DFT results

| Formula | Case | Functional | Remark | Result |
|---|---|---|---|---|
| missing oxygen atom in amorphous In-Ga-Zn oxide with In, Ga and Zn in the atomic ratio 3:2:1 | E_F = E_C, 28 sampled sites capable of trapping electrons | HSE06 (relaxed in HSE06) | a learned potential made the glass; not checked against measurements | fraction of sites where charge state +2 has the lowest formation energy 68 %; fraction of sites where charge state 0 has the lowest formation energy 32 % |
| scandium substituted on the hafnium site at the 180° domain wall on (100) in ferroelectric Pca2_1 HfO2 | same tetragonal distortion in both domains, no polar-layer offset, q = -1, defect at nonpolar parent coordinates (0, 0, 0), 51 Å² of DW per defect | PBEsol on r2SCAN+rVV10 geometries | not checked against measurements; uncorrected for its images' field, which can attract the wall | absolute energy difference between the two domains 0.003 eV |
| amorphous SiO2 with 4.1 OH sites per square nanometer on which Ru(PhEt)(Et-chd) has chemisorbed by Ru-O bond formation and H transfer from surface O-H to the Et-chd ligand | reaction Ru(PhEt)(Et-chd·H)* + H2 → RuH(PhEt)* + Et-chd·H2, 1.45 nm² periodic slab, gas held at 10 Pa | transition-state theory on HSE06-D3(BJ)//r2SCAN+rVV10 | not checked against measurements; one patch of a glass that a learned potential made; the precursor's own reaction is doubtful; the slab has a lower form | E_A (Arrhenius) for volatile product desorption at 250 °C 0.65 eV; log10(k_des/s⁻¹) of the gaseous product at 250 °C 11.1 |
| bond scission of adsorbed SiI3OCH3 that gives CH3O* and SiI3* on the Si-terminated (10-12) surface of NbSi2 | - | harmonic transition-state theory on optB88-vdW//rev-vdW-DF2 | the same calculation in rev-vdW-DF2 missed its lab check on barriers; the path may rise further; a lower path, on which other bonds change too, may exist; only an estimate, as no saddle converged; further bonds break past the saddle | log10 of the forward rate constant in s⁻¹ at 200 °C 10.1; log10 of the forward rate constant in s⁻¹ at 300 °C 10.6; log10 of the forward rate constant in s⁻¹ at 400 °C 11.0; log10 of the site-normalized backward rate constant in s⁻¹ at unit coverages, 300 °C -0.2; common logarithm of the reaction probability per molecule striking the surface from the gas at 300 °C -0.4 |